Simulation summary

With DFT (r2SCAN), we obtain for a neutral Mn vacancy in Hf2Mn3Ge in R-3m (24-atom cell, from the pure elements) (remark: doubtful) a formation energy of 1.95 eV.
With DFT (r2SCAN), we obtain for a neutral La-site vacancy in La₂Ni₂Zn in Immm (30-atom cell, from the pure elements) a formation energy of 1.83 eV.
Calculations on a neutral Hf vacancy (16-fold site) in Hf4SiC2 in P21/m (28-atom cell, from the pure elements) with r2SCAN+SOC (remark: doubtful: it includes the strain energy of another functional's geometry) yield a formation energy of 4.23 eV.
Calculations on neutral Al on the Co site in Sc₂CoAl₃ in P6₃/mmc (36-atom cell, from the pure elements) with DFT-PBEsol yield a formation energy of 0.44 eV.
Calculations on a neutral O interstitial in CaZn₄Ge₃ in P4/mmm (32-atom cell, from the pure elements) with DFT-PBEsol yield a formation energy of -0.61 eV.
With DFT-PBEsol, we obtain for a neutral native Rb interstitial in RbGaSbH in P3m1 (36-atom cell, from the pure elements) (remark: doubtful: the k-mesh, or the interpolation on it, may be too coarse) a formation energy of 1.87 eV.
Calculations on a neutral Ir-site vacancy in Nb₂IrSi₂ in C2/m (30-atom cell, from the pure elements) with hybrid DFT (HSE06) (remark: doubtful: it includes the strain energy of another functional's geometry) yield a formation energy of 1.98 eV.
With DFT (r2SCAN), we obtain for a neutral As-site vacancy (next to 2 Al and 2 In) in InAl₃P₂As₂ in Amm2 (32-atom cell, from the pure elements) a formation energy of 2.92 eV.
Calculations on a neutral S-site vacancy in NaPdPS₄ in Fmmm (28-atom cell, from the pure elements) with DFT (r2SCAN) yield a formation energy of 1.83 eV.
Calculations on a neutral Se-site vacancy (next to 2 Bi and 1 In) in Bi₂InSe₄I in C2/m (24-atom cell, from the pure elements) with DFT (r2SCAN) yield a formation energy of 1.98 eV.
With r2SCAN+rVV10, we obtain for a neutral F-site vacancy (next to 2 Cd) in CsK₂CdF₅ in Immm (36-atom cell, from the pure elements) (remark: doubtful: it includes the strain energy of another functional's geometry) a formation energy of 5.59 eV.
With optPBE-vdW, we obtain for neutral Ta on the Zr site in Zr₄TaN₄ in I4/m (36-atom cell, from the pure elements) (remark: doubtful: it includes the strain energy of another functional's geometry) a formation energy of 1.34 eV.
With DFT-PBEsol, we obtain for a neutral Y vacancy in YPd5Te in P4/mmm (28-atom cell, from the pure elements) a formation energy of 4.66 eV.
Calculations on neutral Nb on the W site (next to 1 Mo, 4 Nb, 3 Ta and 6 W) in TaNb₃W₃Mo in R3m (32-atom cell, from the pure elements) with r2SCAN+SOC yield a formation energy of 0.12 eV.
With DFT-PBEsol, we obtain for a neutral Ni-on-Co antisite (next to 8 Co, 1 Fe and 3 Ni) in FeCo8Ni3 in P-31m (36-atom cell, from the pure elements) a formation energy of -0.03 eV.
Calculations on a neutral O interstitial in BaZnGa₂Al in I-4m2 (25-atom cell, from the pure elements) with DFT (r2SCAN) yield a formation energy of -3.23 eV.
Calculations on a neutral H interstitial in Mo₃VS₆Se₂ in P-6m2 (36-atom cell, from the pure elements) with rVV10 yield a formation energy of -0.11 eV.
With DFT (r2SCAN), we obtain for a neutral Cl-on-As antisite in Ca3AsClBr2 in P4/mmm (28-atom cell, from the pure elements) a formation energy of 1.35 eV.
Calculations on neutral Ag on the Au site (next to 6 Ag, 4 Au and 2 Ga) in Au₅Ag₆Ga in C2/m (36-atom cell, from the pure elements) with hybrid DFT (HSE06) (remark: doubtful: it includes the strain energy of another functional's geometry) yield a formation energy of 0.04 eV.
With MACE-MPA-0 (machine-learned potential), we obtain for neutral Pt on the Zn site in Pt₃Pd₃Zn in P6₃/m (28-atom cell, from the pure elements) a formation energy of 1.27 eV.
With optB88-vdW, we obtain for a neutral Mg-site vacancy in MgSe₂ in Pnnm (24-atom cell, Se-rich) (remark: doubtful: it includes the strain energy of another functional's geometry) a formation energy of 1.52 eV.
With MACE-MPA-0 (machine-learned potential), we obtain for a neutral native Nb interstitial in NaBaNb₂O₆ in Cmmm (30-atom cell, from the pure elements) a formation energy of 2.62 eV.
Calculations on a neutral Li-site vacancy (site 1 of 2) in Cs₂Li₃GaO₄ in Ibam (40-atom cell, from the pure elements) with SevenNet-l3i5 (machine-learned potential) yield a formation energy of 2.90 eV.
Calculations on a neutral Co-site vacancy in Ru₅Co in R32 (24-atom cell, Ru-rich) with DFT (r2SCAN) (remark: doubtful: it includes the strain energy of another functional's geometry) yield a formation energy of 2.50 eV.
Calculations on a neutral Y vacancy (site 1 of 3) in Y5PdAl4 in P4/mmm (40-atom cell, from the pure elements) with DFT-PBEsol yield a formation energy of 1.59 eV.
Calculations on a neutral native Mo interstitial in W₂Mo₂STe₇ in P1 (24-atom cell, from the pure elements) with DFT (r2SCAN) (remark: doubtful: it includes the strain energy of another functional's geometry) yield a formation energy of 3.20 eV.
With DFT-PBEsol, we obtain for a neutral O-site vacancy (site 1 of 3) in Ti₂N₂O in P1 (30-atom cell, from the pure elements) (remark: doubtful: it relaxed to a cell whose proportions differ from the given one's by over 8%) a formation energy of 4.16 eV.
With hybrid DFT (HSE06), we obtain for neutral As on the Sb site (site 1 of 2) in In₇PAs₄Sb₂ in P1 (28-atom cell, from the pure elements) (remark: doubtful: it includes the strain energy of another functional's geometry) a formation energy of -0.32 eV.
With DFT-PBEsol, we obtain for a neutral H interstitial in Sc₆MnAs₂ in P-62m (27-atom cell, from the pure elements) a formation energy of -0.79 eV.
Calculations on a neutral Sc-site vacancy (3-fold site) in Sc₄SeS₂ in R-3m (28-atom cell, from the pure elements) with WC (remark: doubtful: it includes the strain energy of another functional's geometry) yield a formation energy of 2.38 eV.
Calculations on a neutral Tc vacancy in LiTcF6 in Fm-3m (32-atom cell, from the pure elements) with DFT (r2SCAN) yield a formation energy of 17.76 eV.
With MACE-MPA-0 (machine-learned potential), we obtain for a neutral Cl-site vacancy (6-fold site) in Ac₄CoCl₅ in C2/m (30-atom cell, from the pure elements) a formation energy of 4.00 eV.